Computed values

1. rhombohedral ZrHSeI (R3m, No. 160): r2SCAN+rVV10 hole mass (in the ab plane) 0.77 m_e, hole mass (along c) 1.8 m_e
2. monoclinic Tl3Sr2USe6 (C2/m, No. 12): r2SCAN+rVV10 shear modulus 19.6 GPa, Young's modulus 49.8 GPa, Poisson ratio 0.27, density 6.76 g/cm³, hydrostatic bulk modulus 36.3 GPa, universal anisotropy index 0.93
3. orthorhombic Ti2Zn5Ge (Pbam, No. 55): r²SCAN quadrupole coupling size (Ge) 75.8 MHz, highest NQR line (Ge) 12.6 MHz
4. orthorhombic La5N4F (Immm, No. 71): r²SCAN reflectance (450 nm) 19 %, reflectance (550 nm) 13 %, reflectance (633 nm) 5 %, reflectance (650 nm) 4 %
5. triclinic C16H14IN3O2 (P1, No. 1): r2SCAN+rVV10 energy above hull 306 meV/atom, cohesive energy 4.97 eV/atom, density 1.84 g/cm³, formation energy with spin-orbit coupling -0.039 eV/atom
6. hexagonal LaNi2Pt3 (P6/mmm, No. 191): r²SCAN wavelength (dip in reflectance) 490 nm, reflectance (dip in reflectance) 56 %
7. orthorhombic YPt2Al5 (Immm, No. 71): r²SCAN absorption of a small sphere in water (400 to 700 nm) 13 μm²/μm³, absorption of a small sphere in water (700 to 1350 nm) 4.8 μm²/μm³
8. tetragonal ScW2Mo3 (P4/mmm, No. 123): r²SCAN states at Fermi level with spin-orbit coupling 0.71 per eV per atom
9. ScPd5Ge (P4/mmm): r²SCAN interband ε2 (0.5 eV) 1.4, interband ε2 (0.75 eV) 8.2, interband ε2 (1 eV) 22, interband ε2 (1.25 eV) 25, interband ε2 (1.5 eV) 27, interband ε2 (2 eV) 31
10. orthorhombic LaYAu2 (Amm2, No. 38): r²SCAN width of hyperbolic range 0.00 eV, mean interband ε2 from 800 to 2500 nm 42
11. orthorhombic K2PbF4 (Pbam, No. 55): r²SCAN electron density of states mass 1.7 m_e, effective density of conduction states at 300 K 5.5e+19 per cm³, distance to the next conduction band 0.00 eV, hole mass 4.7 m_e, hole density of states mass 9.9 m_e, effective density of valence states at 300 K 7.9e+20 per cm³
12. tetragonal MnPd7Te2 (I4/mmm, No. 139): r²SCAN electrons per atom (filled shells, Te 5p) 4.0, band centre from the Fermi level (filled shells, Te 5p) -4.80 eV